First-principles data

Compound, Space group, Method, Result
monoclinic KVO2Cl, "P2_1/m, No. 11", r2SCAN+U, energy above the convex hull 100 meV/atom; density 2.48 g cm⁻³
Ba2Pd, R3m, r2SCAN+rVV10, Drude plasma energy ħΩ_p 2.11 eV; root-mean-square Fermi velocity 4.22 ×10⁵ m/s; λ × ρ0 47.8 ×10⁻¹⁶ Ω m²; minimum unscreened plasma frequency 2.10 eV; highest plasma frequency ωp in any direction 2.12 eV; resistivity scaling figure of merit ρλ for the best axis 45.1 ×10⁻¹⁶ Ω m²
monoclinic K5SbO5, "C2, No. 5", r2SCAN, calculated band-gap energy 1.85 eV
orthorhombic Na2CoTiF8, "Cmmm, No. 65", r2SCAN+U shifted to the HSE06 gap, a-axis refractive index at 589 nm 1.54; refractive index along the b axis at 589 nm 1.48; refractive index along the c axis at 589 nm 1.55
TmNiP, P63/mmc, r2SCAN, EFG Vzz (Ni) 5.18 ×10²¹ V/m²; EFG asymmetry parameter η at the Ni site 0.00; magnitude of the Ni quadrupole coupling constant 20.3 MHz; highest-frequency Ni NQR line 10.2 MHz; EFG Vzz (P) -0.19 ×10²¹ V/m²; EFG asymmetry parameter η at the P site 0.00
HfCrIr2, P4/mmm, r2SCAN, average QTAIM atomic volume of Hf 11.6 Å3; average QTAIM atomic volume of Cr 10.4 Å3; average QTAIM atomic volume of Ir 20.2 Å3
monoclinic MnP4O11, "P2_1/c, No. 14", r2SCAN+U shifted to the HSE06 gap, refractive index at 589 nm nearly parallel to a* 1.55; refractive index along the b axis at 589 nm 1.57; index of refraction at 589 nm for light polarized 3° from the c-axis 1.58
rhombohedral Sc4PdCu2Zn, "R-3m, No. 166", r2SCAN, DOS(EF) 0.57 per eV per atom
orthorhombic Ti3VN4, "Cmmm, No. 65", r2SCAN, Ti 3d contribution to N(EF) in states per eV per Ti atom 0.52; V 3d contribution to N(EF) in states per eV per V atom 0.55; N 2p contribution to N(EF) in states per eV per N atom 0.099
cubic Ca3Pd4Ga4, "I-43m, No. 217", r2SCAN, Pd 4d orbital occupancy per atom 9.3; centroid of the occupied Pd 4d PDOS (EF = 0) -3.58 eV; Ga 4s orbital occupancy per atom 1.4; centroid of the occupied Ga 4s PDOS (EF = 0) -6.49 eV; Ga 4p orbital occupancy per atom 2.5; centroid of the occupied Ga 4p PDOS (EF = 0) -2.52 eV
triclinic SrGa2(P2O7)2, "P-1, No. 2", r2SCAN, B0 88 GPa
trigonal CaScNi2P2, "P-3m1, No. 164", r2SCAN, magnitude of the Sc quadrupole coupling constant 4.18 MHz; highest-frequency Sc NQR line 0.895 MHz; EFG Vzz (Ni) 3.08 ×10²¹ V/m²; EFG asymmetry parameter η at the Ni site 0.00; magnitude of the Ni quadrupole coupling constant 12.1 MHz; highest-frequency Ni NQR line 6.03 MHz